Calculated properties

We ran r2SCAN+rVV10 on fcc Pt(111) on a monoclinic Bi2O3(010) substrate and found that its shortest distance across is 2.04 Å and its interface dipole is 1.83 eV. We ran DFT-r2SCAN on a Cr3Si contact to CdS(10-10) and found that its interface energy is 1.80 J/m². We ran r2SCAN+rVV10 on fcc Rh(100) on a tetragonal CaMoO4(001) substrate (remark: this method failed a lab check: work of separation) and found that its work of separation is 1.20 J/m². We ran r2SCAN+rVV10 with HSE06 band edges on the Zn(0001)–Hf-terminated SrHfO3(101) interface and found that its electron barrier is 2.53 eV. We ran r2SCAN+rVV10 on hexagonal CrSb(10-10) on an orthorhombic Ru2Si(001) substrate and found that its work of separation is 2.85 J/m², its shortest distance across is 2.53 Å and its contact potential is 0.428 eV. We ran DFT-r2SCAN on a MgNi/amorphous ZrO2 gate stack (remark: a learned potential made the glass) and found that its work function of the parted electrode is 3.43 eV and its unrelaxed work of separation is 2.16 J/m². When hexagonal LaBr3(10-11) on a cubic Si(110) substrate, fit 3 is calculated with r2SCAN+rVV10, the work of separation is 0.530 J/m², the shortest distance across is 2.34 Å and the interface dipole is -0.161 eV. When hexagonal BN(0001) on a trigonal SnS2(0001) substrate is calculated with r2SCAN+rVV10, the work of separation is 0.304 J/m², the shortest distance across is 3.33 Å and the interface dipole is -0.166 eV. When β-Mo2N(001) on a tetragonal ZnGa2Te4(100) substrate is calculated with r2SCAN+rVV10 (remark: this method failed a lab check: work of separation), the work of separation is 1.46 J/m². We ran HSE06 + spin-orbit coupling on the interface of InGaAs (In content 31.25%) with GaAsP (P content 68.75%) on a (001) GaAs substrate and found that its electron barrier from the first layer into the second is 0.467 eV, its hole barrier from the first layer into the second is 0.311 eV, its theoretical first layer's gap is 0.878 eV and its theoretical second layer's gap is 1.66 eV. We ran DFT-r2SCAN on trigonal aluminum orthoarsenate (No. 152) and found that its shear modulus is 27 GPa and its Young's modulus is 65 GPa. When ZrNBr on SiH is calculated with HSE06 with r2SCAN's spin-orbit shift, the theoretical lower sheet's gap is 2.91 eV and the theoretical upper sheet's gap is 2.58 eV. When P6322 Ni3N(0001) on Fm-3m Au(110), fit 4 is calculated with r2SCAN+rVV10, the work of separation is 3.09 J/m², the shortest distance across is 2.44 Å and the contact potential is 0.273 eV. When a RuSc/amorphous HfO2 gate stack is calculated with DFT-r2SCAN (remark: a learned potential made the glass; this method failed a lab check: effective work function on HfO₂), the effective work function is 3.48 eV. We ran r2SCAN+rVV10 on tetragonal ZrO2(001) on a cubic BaO(100) substrate and found that its work of separation is 0.373 J/m², its shortest distance across is 2.90 Å and its interface dipole is 0.656 eV. When tetragonal InGaP2(100) [zincblende (110)] grown on cubic CsCl(110) is calculated with r2SCAN+rVV10 with HSE06 band edges, the valence offset (film less substrate) is 3.14 eV and the conduction offset (film less substrate) is -1.67 eV. When a TiY/amorphous HfO2 gate stack is calculated with DFT-r2SCAN (remark: a learned potential made the glass; this method failed a lab check: effective work function on HfO₂), the effective work function is 3.31 eV. We ran r2SCAN+rVV10 on F-43m GaN(110) on P-3m1 SnS2(0001), fit 2 and found that its work of separation is 0.421 J/m², its shortest distance across is 2.69 Å and its interface dipole is 0.396 eV. When orthorhombic CaNb2O4(100) grown on cubic CaS(100) is calculated with r2SCAN+rVV10 with HSE06 band edges, the valence offset (film less substrate) is 2.78 eV and the conduction offset (film less substrate) is 1.48 eV. When trigonal CaI2(0001) on an orthorhombic Ca3SiO(110) substrate is calculated with r2SCAN+rVV10, the work of separation is 0.284 J/m², the shortest distance across is 2.79 Å and the interface dipole is 0.330 eV. We ran r2SCAN+rVV10 with HSE06 band edges on trigonal HfS2(0001) grown on hexagonal CaAgAs(0001) and found that its valence offset (film less substrate) is -1.74 eV. We ran r2SCAN+rVV10 with HSE06 band edges on orthorhombic Nb2C(100) deposited on tetragonal Ba2CaWO6(101) (remark: this method failed a lab check: a barrier's change between two metals on one substrate) and found that its electron barrier is 0.0161 eV and its hole barrier is 4.23 eV. We ran a dielectric-dependent hybrid + spin-orbit coupling on the interface of β-Al1.25In0.5Ga0.25O3 with β-(Al0.25Ga0.75)2O3 on a (010) β-AlGaO3 substrate and found that its electron barrier from the first layer into the second is 0.218 eV, its theoretical first layer's gap is 5.68 eV and its theoretical second layer's gap is 5.67 eV. We ran r2SCAN+rVV10 on cubic Nb3Sn(100) on an orthorhombic Bi2TeO6(010) substrate and found that its shortest distance across is 1.93 Å and its interface dipole is -1.72 eV. We ran r2SCAN+rVV10 on cubic CsPbBr3(100) on a zinc-blende AlSb(110) substrate and found that its work of separation is 0.614 J/m², its shortest distance across is 2.43 Å and its interface dipole is -0.835 eV. When a ZrSi2 contact to Ga2AsSb(110) is calculated with DFT-r2SCAN, the interface energy is 0.692 J/m². When palmierite-type Sr3V2O8(01-12) on a tetragonal CuInS2(110) substrate is calculated with r2SCAN+rVV10, the work of separation is 0.955 J/m², the shortest distance across is 2.12 Å and the interface dipole is -1.52 eV. We ran r2SCAN+rVV10 on orthorhombic Zr2Se(010) on a trigonal ZrS2(0001) substrate and found that its shortest distance across is 2.51 Å and its interface dipole is -1.63 eV. We ran r2SCAN+rVV10 on C15 YRh2(100) on an orthorhombic antiperovskite Ba3GeO(010) substrate and found that its shortest distance across is 2.23 Å and its interface dipole is 2.18 eV. We ran r2SCAN+rVV10 on α-BaCu2S2(001) on a monoclinic Te2O5(100) substrate and found that its work of separation is 1.54 J/m², its shortest distance across is 1.64 Å and its interface dipole is -4.72 eV. We ran r2SCAN+rVV10 with HSE06 band edges on tetragonal ZnF2(100) grown on orthorhombic Ag2SiO3(011) and found that its valence offset (film less substrate) is -2.85 eV and its conduction offset (film less substrate) is 1.28 eV. We ran r2SCAN+rVV10 with HSE06 band edges on cubic SrO(100) grown on cubic ScNiSb(110) and found that its valence offset (film less substrate) is -3.35 eV and its conduction offset (film less substrate) is 1.07 eV.